compound	symmetry	case	method	result
Al1 Au2 Ga1 Ti2	P-4m2, tetragonal	-	MS1	calculated Eg^dir 0.751 eV
Ge1 P4 Ti1 Zn2	I-4, tetragonal	-	r2SCAN	calculated Eg^dir 0.981 eV
ordered In0.75Ga0.25S	P3m1, trigonal	on the lattice of In3GaSe4	r²SCAN+D3(BJ)	calculated Eg^dir 0.896 eV
C1 O1 Te1	R3m, rhombohedral	-	vdW-DF3-opt1	calculated Eg^dir 2.816 eV
C2 Cl4 N3 P1	Cmcm, orthorhombic	-	SCAN+rVV10	calculated Eg^dir 4.139 eV
C8H8Br4	P21/c	-	LDA	calculated Eg^dir 3.362 eV
LiLa2AuO2Te2	P-4m2	on the lattice of LiLa2AuO2Se2	GW (G0W0 from HSE06)	calculated Eg^dir 2.464 eV
Ag6 O6 Se1	R-3, rhombohedral	-	HSE06	calculated Eg^dir 1.468 eV
GeSnSTe	R3m	+3.6% shear strain between [11-20] and [0001]	mBJ	calculated Eg^dir 0.570 eV
Br4 Ga1 Hg1	P-1, triclinic	+4.5% biaxial strain in the (001) plane, other dimensions held	HSE06+D3	calculated Eg^dir 3.559 eV; ΔE vs. the undeformed cell 4.627 meV per atom; avg. in-plane stress (+ = tension) 0.500 GPa
BiScCl6	R-3	-	RS-DDH	calculated Eg^dir 4.787 eV
Ag1 O3 Ta1	Pm-3m, cubic	-	DD-r²SCANH	calculated Eg^dir 3.863 eV
Hg1 Mg4 Se2 Te3	R3m, rhombohedral	-0.8% uniaxial strain along [11-20]	r2SCAN	calculated Eg^dir 1.184 eV
Sr3SnHf2O9	P4/mmm	at 1.5 GPa	HSE06@PBE	calculated Eg^dir 5.151 eV
N3 Ta1 Zn2	C2/m, monoclinic	-	TASK	calculated Eg^dir 1.720 eV
Cd1 Cl3 Na1	R-3, rhombohedral	on the lattice of NaCdBr3	DD-PBE0	calculated Eg^dir 6.399 eV